Simulation summary

Crystal; Space group; System; Functional; Remark; Result
Cs₂RbI₃(100) surface; Immm, orthorhombic; 8.0 Å thick film; hybrid DFT (HSE06); -; valence band maximum below the vacuum level 5.64 eV
Mg2GeSi2O8; C2/m; neutral Ge-on-Mg antisite, 26-atom cell; hybrid DFT (HSE06); -; "average outward breathing displacement of the defect's nearest neighbours 0.141 Å; largest displacement of a host atom 0.263 Å"
Al₃B₂As₅; R3m, rhombohedral; neutral missing B atom (site 2 of 2), 70-atom cell, μi = μi(pure element); DFT (r2SCAN); doubtful: the cells may differ in a second way, such as a distortion that only some of them made, so their differences needn't come from the stated change; energy of formation 1.45 eV
eta-carbide-type Ti₄Ni₂O; -; N replacing O, on 1 of 4 sublattice sites; DFT (r2SCAN); -; "lattice parameter along the a axis 11.28 Å; average bond length at the dopant site (6 nearest neighbors) 2.075 Å; relative change in volume per atom -0.012 %"
TaRhCo4; F-43m; Ni substituting for Co, 1 in 16; DFT (r2SCAN); -; "N(E) within ~0.4 eV of EF 0.991 states/eV per atom; degree of spin polarisation around EF -56.76 %; highest spin moment of any atom 1.869 Bohr magnetons"
Ca₅Pd₄Ag(101) surface; P4/mmm, tetragonal; 3.4 Å thick film; HISS; -; electron work function 3.08 eV
MnPd2O6; P-31m; -; SCAN; -; magnetization M 0.33 μB/atom
SrHOCl(112̄0) surface; P6₃mc, hexagonal; 6.2 Å thick film; SevenNet-0 (machine-learned potential); -; surface formation energy 0.41 J/m2
Sc₅Sb₄Se(010) surface; Immm, orthorhombic; 8.6 Å thick film; SOGGA; -; calculated E_gap 0.00 eV
Cs₂Rb₂HgBi₂; R3̄m, rhombohedral; -; DFT (r2SCAN); -; formation energy -0.52 eV atom⁻¹
Zn₂Si₂As₃Sb; C2, monoclinic; Ge replacing Sb, on 1 of 4 sublattice sites; hybrid DFT (HSE06); doubtful; "total spin magnetic moment of the cell 0.000 Bohr magnetons; highest spin moment of any atom 0.000 Bohr magnetons"
Ti2NbAl3; Cmmm; Zn substituting for Al (next to 4 Al, 2 Nb and 6 Ti), 1 in 18; r2SCAN+SOC; -; N(E) within ~0.4 eV of EF 0.640 states/eV per atom
Pt₂Al₃; P3̄m1, trigonal; In replacing Pt, doped with 5.56% indium; vdW-DF2; -; N(E) within ~0.4 eV of EF 0.167 states/eV per atom
Mg₂SnSiAs₄; I4̄, tetragonal; -; MACE-MPA-0 (machine-learned potential); -; frequency of the lowest Γ-point optical mode (negative values denote imaginary frequencies) 65.27 cm-1
Rh₄PtAl₅; P4/mmm, tetragonal; -; DFT (PBEsol); -; "N(E) within ~0.2 eV of EF 0.275 states/eV per atom; GH 87.48 GPa; aggregate Young's modulus Y (VRH) 230.4 GPa; second-order elastic constant C11 318.0 GPa; second-order elastic constant C12 141.7 GPa; second-order elastic constant C13 176.6 GPa"
IrPt3; Pm-3m; neutral Ir-on-Pt antisite, 32-atom cell, Ir-rich; r2SCAN+SOC; -; energy of formation 0.20 eV